DFT results

With rVV10, we obtain for ordered ZnTe0.75Se0.25 (R-3m) a bulk modulus B0 of 27 GPa.